{"compound": "reactant complex (RC) of the protolysis HfI4(g) + HCOOH(g) → Hf(HCOO)I3(g) + HI(g)", "system": "singlet state", "method": "ωB97X-D3(BJ)", "interatomic distance R(Hf-I) for the bond cleaved during the reaction [Å]": 2.73, "Mayer bond order (MBO) of the Hf–I bond cleaved during the reaction": 0.94, "interatomic distance R(H-O) for the bond cleaved during the reaction [Å]": 0.99, "Mayer bond order (MBO) of the H–O bond cleaved during the reaction": 0.87, "d(Hf–O) for the bond formed by the reaction [Å]": 2.25, "Mayer bond index of the Hf-O bond that the reaction creates": 0.35}
{"compound": "gas-phase reaction HfFI3 + HI → HfI4 + HF", "method": "ωB97X-D3(BJ)", "r_Hf–I (new bond in product 1) [Å]": 2.64, "Mayer's bond order for the new hafnium-iodine bond in the first-listed product": 1.26, "Hirshfeld charge of Hf in the first product [e]": 0.39, "H-F distance (new bond, second product) [Å]": 0.93, "Mayer's bond order for the new hydrogen-fluorine bond in the second-listed product": 0.97}